First-principles data

non-crystalline HfO₂ with 6.7 surface OH groups per square nanometer, reaction MoCp2H2 → MoH(C5H5)2* + H* (MoCp2H2 = bis(cyclopentadienyl)dihydridomolybdenum), cell footprint 1.19 nm², gas pressure set to 10 Pa by transition-state theory on HSE06-D3(BJ)//r2SCAN+rVV10 (remark: r2SCAN+rVV10 missed its lab check on sticking probabilities; from a constrained structure, not a true saddle; one patch of a glass that a learned potential made; the product can fall back, so it assumes a further step that takes 1 s; with estimated vibrations) → log10 of the net rate per site in s⁻¹ at 150 °C, ignoring competing reactions -20.6, log10 of the net rate per site in s⁻¹ at 250 °C, ignoring competing reactions -16.8, log10 of the net rate per site in s⁻¹ at 350 °C, ignoring competing reactions -15.4, log10 of the net rate per site in s⁻¹ at 450 °C, ignoring competing reactions -15.2